[r2SCAN on r2SCAN+rVV10 geometries] α-cristobalite SiO2(101) with 4.9 OCH3 per nm², C atom (in CH3; bonded to 3 H, and to C of the surface) of reacted AlMe2Cl (split into CH3AlCl (on O) and C2H6 (with CH3 from the slab, with no bond to the surface)), coverage 0.61 per nm² (remark: other products may be lower): ground-state Bader charge of C = -0.01 e, Bader charge of C with the core hole (hole charge included) = -1.09 e, increase in the adsorbate's Bader electron population with the core hole (an overestimate of the charge transfer) = 0.60
[one-shot HSE06 on r2SCAN+rVV10 orbitals and geometries] isolated GeO2(001) slab of 6 cation planes built from the α-PbO2-like Pbcn phase, indexed on a 4.3 × 5.3 × 4.8 Å cell, 2×1 cell, with 2 HF taken up on each face per 46 Å² cell (remark: this method missed its lab check; sensitive to the arrangement of H; the k-mesh can miss a band edge): mean bulk-based ionization potential (IP) of the top and bottom surfaces = 9.46 eV